Task: estimate the MS-PBEl result for YSc₂N₃ in P4/nmm, #129 (remark: doubtful).
Answer: effective mass of electrons 0.22 m_e